## Σ7 (111) twist grain boundary in fcc Ag
r2SCAN meta-GGA results
minimum Ag-Ag distance: 2.70 Å